* wurtzite ZnO with Na on 16.7% of the cation sites and Y on 16.7% of the cation sites, stress-free, one quasi-random Zn32Na8Y8O48 cell: DFT (LDA) (remark: the same calculation in r2SCAN+rVV10 missed its lab check) high-frequency dielectric constant perpendicular to the c axis 4.32, ε∞ parallel to c 4.39